[RPBE] Pd7Se2(10-2) surface (P21/c), slab: large: S adsorption energy (RPBE) = -0.67 eV
[RPBE] Pd3Bi (Pmma), (100) surface: S adsorption energy (RPBE) = -0.89 eV
[RPBE] Ag3InSb2(310) surface (Cmcm) (remark: relaxed again to a volume 9% larger than its try's): S adsorption energy (RPBE) = 0.05 eV
[RPBE] Nd5Se4(0001) surface (R-3m), slab: large: S adsorption energy (RPBE) = -3.62 eV